With r2SCAN on r2SCAN+rVV10 geometries, we obtain for reacted SiH4 (split into SiH3 (on O) and H (on Mo)) on 0.5 ML O(3-fold hollow)/Mo(110)-(2×1) (0.89 nm⁻² coverage) (remark: other products may be lower) a work function with the adsorbate of 4.70 eV.

With r2SCAN on r2SCAN+rVV10 geometries, we obtain for intact adsorbed HI on bare Ru(0001) slab (0.99 nm⁻² coverage) (remark: at best metastable, as a reacted form is lower) a work function with the adsorbate of 4.41 eV.

With r2SCAN on r2SCAN+rVV10 geometries, we obtain for reacted SiH2Cl2 (split into Cl2Si (on Ir) and 2 × H (on Ir)) on bare Ir(111) slab (0.98 nm⁻² coverage) (remark: other products may be lower) a work function with the adsorbate of 5.33 eV.

With r2SCAN on r2SCAN+rVV10 geometries, we obtain for intact adsorbed NH3 on bare TiN(100) (coverage 0.86 per nm²) a work function with the adsorbate of 2.16 eV.

Calculations on intact adsorbed tricarbonyl(1,3-cyclohexadiene)ruthenium on bare Cu(111) slab (1.14 nm⁻² coverage) with r2SCAN on r2SCAN+rVV10 geometries (remark: at best metastable, as a reacted form is lower) yield a work function with the adsorbate of 3.66 eV.

Calculations on intact adsorbed AlMe2(OiPr) on pristine RuAl(110) (1.00 nm⁻² coverage) with r2SCAN on r2SCAN+rVV10 geometries (remark: at best metastable, as a reacted form is lower) yield a work function with the adsorbate of 3.91 eV.

Calculations on reacted GeH4 (split into GeH2 (on Co and Si) and 2 × H (on Si)) on CoSi$_{2}$(111) (bare, Si-Co-Si termination) (0.91 nm⁻² coverage) with r2SCAN on r2SCAN+rVV10 geometries (remark: other products may be lower) yield a work function with the adsorbate of 4.82 eV.

Calculations on reacted SiH(NMe2)3 (split into C6H18N3Si (on W) and H (on W)) on bare W(110) slab (0.88 nm⁻² coverage) with r2SCAN on r2SCAN+rVV10 geometries (remark: other products may be lower) yield a work function with the adsorbate of 3.49 eV.

With r2SCAN on r2SCAN+rVV10 geometries, we obtain for intact adsorbed HBr on bare Rh(111) slab (1.01 nm⁻² coverage) (remark: at best metastable, as a reacted form is lower) a work function with the adsorbate of 4.59 eV.

Calculations on adsorbed atomic S on pristine NiAl(110) (1.08 nm⁻² coverage) with r2SCAN on r2SCAN+rVV10 geometries yield a work function with the adsorbate of 4.90 eV.